{"compound": "MgMnIn4Se8", "space_group": "R3m, #160", "method": "BLYP", "remark": "not the ground state", "average DOS within approximately ±0.4 eV of the Fermi level [states/eV per atom]": 0.141, "near-EF spin polarization [%]": 69.12, "maximum local spin moment [μ_B]": 4.198}